Calculated properties

Crystal	Theory	Remark	Shortest bond from adsorbate P to surface Ru [Å]	P-P bond length within the adsorbate [Å]
P2* on Ru(0001)	rev-vdW-DF2	a pose with a barely broken bond is lower; some starts fell apart, so it may be short-lived	2.27	2.21